Formula  Symmetry  System  experiment  Theory  Remark  Result
Sc<sub>2</sub>Fe<sub>3</sub>Ga  P6<sub>3</sub>/mmc  -  -  r2SCAN+rVV10  -  mass density 6.04 g/cc; energy above the convex hull of competing phases 11 meV atom⁻¹; E<sub>coh</sub> 4.67 eV/atom; DOS at the Fermi level 0.51 per eV per atom
YPd<sub>2</sub>In  Fm-3m  wavelength: 633, thickness: 10  -  DFT (PBEsol)  -  metric chroma (C*) 27; solar absorption efficiency of a flat surface 35 %; daylight transmission through a film of thickness 10 nm 62 %; hyperbolic window width ΔE 0.00 eV
cubic perovskite CsSnF<sub>3</sub>  -  -  -  r2SCAN meta-GGA  -  mass density 4.83 g/cc; energy above the convex hull of competing phases 136 meV atom⁻¹; E<sub>coh</sub> 3.89 eV/atom
NaTlAg2Cl4  Pmmm  -  -  r2SCAN, of the electrons alone  -  refractive index n 1.978; optical anisotropy Δn 0.066
D019 Ti<sub>3</sub>In  P6<sub>3</sub>/mmc  -  -  r2SCAN meta-GGA  -  mass density 5.97 g/cc; energy above the convex hull of competing phases 17 meV atom⁻¹; E<sub>coh</sub> 4.29 eV/atom
K2NiF4  I4/mmm  -  -  r2SCAN+U  -  modulus of rigidity (G) 27 GPa; Young modulus 69 GPa
LuAlCO  P6<sub>3</sub>mc  temperature: 300  -  r2SCAN meta-GGA  -  4-phonon to total scattering rate ratio for heat-carrying modes (phonon BTE, r2SCAN, 300 K) 4 %; r2SCAN BTE mean free path Λ<sub>50</sub> at 50% thermal conductivity accumulation at 300 K 106.4 nm
Ta<sub>2</sub>NbN<sub>5</sub>  Cmcm  -  -  r2SCAN meta-GGA  -  enthalpy of formation -1.20 eV/atom
Na<sub>2</sub>ZnSiS<sub>4</sub>  I-4  -  -  DFT (PBEsol)  -  mass density 2.56 g/cc
lanarkite-type Pb<sub>2</sub>MoO<sub>5</sub>  -  -  -  DFT (PBEsol)  -  electron effective mass in the lightest direction 0.68 m₀; electron effective mass in the heaviest direction 1.94 m₀; electron DOS mass 1.29 m₀; energy separation to the next conduction band at the CBM 0.35 eV; minimum CB to CB+1 separation ΔE<sub>min</sub> around the CBM 0.18 eV; energy of the lowest opposite-spin conduction state above the conduction band minimum 0.00 eV
Ca<sub>3</sub>GeSe<sub>4</sub>  Pmn2<sub>1</sub>  -  -  r2SCAN+rVV10  -  enthalpy of formation -1.80 eV/atom
Sr2PdTiO6  P-62c  -  -  r2SCAN meta-GGA  without LO-TO splitting  highest Γ-point phonon frequency 817 cm⁻¹
TiGeO<sub>4</sub>  P2/c  -  -  DFT (PBEsol)  -  low-frequency dielectric constant 34.8
YB<sub>3</sub>O<sub>6</sub>  Ibam  -  -  r2SCAN+rVV10  -  enthalpy of formation -3.00 eV/atom
LiO<sub>2</sub>  C2/m  -  -  HSE06 hybrid DFT  -  theoretical direct band gap 2.17 eV
Na<sub>2</sub>TiO<sub>3</sub>  Fddd  -  -  r2SCAN+rVV10  -  mean atomic volume 10.6 Å^3/atom
Sr<sub>4</sub>As<sub>2</sub>BrCl  P2/m  -  -  r2SCAN+rVV10  -  mass density 4.04 g/cc; energy above the convex hull of competing phases 11 meV atom⁻¹; E<sub>coh</sub> 4.00 eV/atom
Rb<sub>2</sub>InCrI<sub>6</sub>  P-1  -  -  r2SCAN meta-GGA  -  mean atomic volume 41.6 Å^3/atom
KNa2NiGe3  Cmcm  -  -  r2SCAN+rVV10  -  current spin polarisation (positive for majority spin) 0.0 %; root mean square Fermi velocity 5.71 10⁵ m/s; smallest principal value of the plasma frequency tensor 0.48 eV; ρ<sub>0λ</sub> 39.9 10⁻¹⁶ Ω m²; ρ<sub>0λ</sub> along the optimal transport axis 13.7 10⁻¹⁶ Ω m²; ω<sub>p</sub>,max 4.53 eV
ThSbTe  P4/nmm  -  -  r2SCAN+D4  -  enthalpy of formation -1.23 eV/atom
CaYPd  Pnma  wavelength: 633, thickness: 10  -  PBE, from the optical spectrum  -  ħω_p (Drude) 2.05 eV
Ru<sub>2</sub>TaGe  Fm-3m  -  -  DFT (PBEsol)  -  magnetic moment 0.00 μB per atom
CuSc(CN2)2  R-3m  -  -  r2SCAN+D4  without LO-TO splitting  highest Γ-point phonon frequency 2333 cm⁻¹
Cs<sub>2</sub>SrH<sub>2</sub>F<sub>2</sub>  Pbam  -  -  r2SCAN+rVV10  -  enthalpy of formation -1.93 eV/atom
CaCO3  R32  -  CaCO3 (R-3c): refractive index 1.59 (293 K); CaCO3 (calcite, R-3c): size of the birefringence 0.172 (optically negative)  r2SCAN, of the electrons alone, at long wavelengths  -  refractive index n 1.614; optical anisotropy Δn 0.161
Hf<sub>2</sub>Zr<sub>2</sub>TcH  I-4m2  -  -  a learned potential, which relaxed it where DFT didn't  -  volume from machine-learning force field relaxation without DFT refinement 17.72 Å^3/atom; MLIP formation energy of the MLIP-relaxed structure -0.256 eV/atom; energy above hull after MLIP-only relaxation 65 meV atom⁻¹
NaBiZn2Te4  P-3m1  -  -  r2SCAN meta-GGA  -  high-frequency dielectric constant 10.07
tetragonal BaNi<sub>2</sub>P<sub>4</sub>  -  -  -  r2SCAN+rVV10  -  mass density 5.17 g/cc; energy above the convex hull of competing phases -19 meV atom⁻¹; E<sub>coh</sub> 4.52 eV/atom; DOS at the Fermi level 0.36 per eV per atom
KCu<sub>4</sub>S<sub>3</sub>  P4/mmm  -  -  r2SCAN meta-GGA  -  Drude plasma frequency calculated with r2SCAN 2.19 eV; r2SCAN resistivity of a square wire of width 8 nm at 300 K 83.9 micro-ohm cm; r2SCAN electron-phonon resistivity at 77 K in the Ziman approximation 15.61 micro-ohm cm; temperature coefficient of resistivity (TCR) due to electron-phonon scattering at 300 K 0.35 % per K; Drude mean free time of electrons at 300 K from the r2SCAN functional 12.3 fs; r2SCAN electrical resistivity anisotropy ratio (max/min) 5.55
Bi<sub>2</sub>CdHfO<sub>6</sub>  R3  -  -  r2SCAN meta-GGA  -  mean atomic volume 14.7 Å^3/atom
NaZnSb  Pnma  -  -  r2SCAN meta-GGA  -  enthalpy of formation -0.42 eV/atom
Cs2AlAs3O12  R-3m  -  -  r2SCAN meta-GGA  -  mass density 5.14 g/cc; energy above the convex hull of competing phases 312 meV atom⁻¹; E<sub>coh</sub> 4.00 eV/atom; DOS at the Fermi level 0.47 per eV per atom